DFT results

Task: estimate the r2SCAN+rVV10 result for RbRh(SO4)2 [C2/m].
Answer: magnetic moment 0.00 μB/atom

Task: estimate the r2SCAN+U+rVV10 result for BaVO3 [Cmc21, no. 36].
Answer: mean atomic volume 17.2 Å^3/atom